| compound | space group | case | functional | remark | result |
|---|---|---|---|---|---|
| Al3NiCo2 | P4/mmm | neutral interstitial N atom, 24-atom cell | vdW-DF-cx | - | DOS within ~0.4 eV of E_F 0.469 states/eV per atom |
| ZrZn2F8(110) slab | C2/m | 11.2 Å film | HSE06 | - | VBM depth below vacuum 10.17 eV |
| GeHfO3 | R3m | - | HSE06 | - | calculated largest gap near E_F 4.751 eV; calculated highest occupied to lowest unoccupied eigenvalue gap 4.751 eV |
| Ni6Fe4CoPt | P1 | - | PBEsol | - | calculated bandgap 0.00 eV |
| Ca2MgNi2 | Immm | (100) surface, 8.3 Å film | OFR2 | doubtful: it includes the strain energy of another functional's geometry | surface formation energy 0.99 J/m² |
| CdAs2 | I4122 | - | rev-vdW-DF2 | - | calculated highest occupied to lowest unoccupied eigenvalue gap 0.144 eV |
| ZnMg3Ca(010) slab | P21/m | 4.3 Å film | HISS | - | work function 3.14 eV |
| ZrSe2Cl2 | C2/m | 2D sheet, 1 layer | rev-vdW-DF2 | - | VBM depth below vacuum 6.10 eV |
| Al5Ag4Ni | Pm | - | LDA | - | DOS within ~0.4 eV of E_F 0.284 states/eV per atom |
| IrCoCr2C | C2/m | - | vdW-DF-C09 | doubtful: it includes the strain energy of another functional's geometry | ΔE_f -0.10 eV/atom |
| Ir12FeMn3 | Im-3m | - | SevenNet-0 (machine-learned potential) | - | bulk modulus 276 GPa |
| IrRh3 | I4/mmm | (100) surface, 5.7 Å film | LDA | - | work function 5.43 eV |
| ordered In0.5Ga0.5Sb(010) slab | Pmc21 | 7.7 Å film | MS2 | - | VBM depth below vacuum 4.61 eV |
| NbTa2O6(100) slab | P42/mnm | 9.9 Å film | MACE-MPA-0 (machine-learned potential) | - | surface formation energy 1.00 J/m² |
| ZnMg2Ba3(110) slab | P4/mmm | 11.6 Å film | HSEsol | - | work function 2.45 eV |
| ordered Ga0.25Al0.75As | R3m | neutral As vacancy defect (site 2 of 4), under -2% of biaxial strain in the (0001) plane ({111} on the underlying cubic axes), 32-atom cell, from the pure elements | LDA | doubtful: it includes the strain energy of another functional's geometry | E_form 3.76 eV |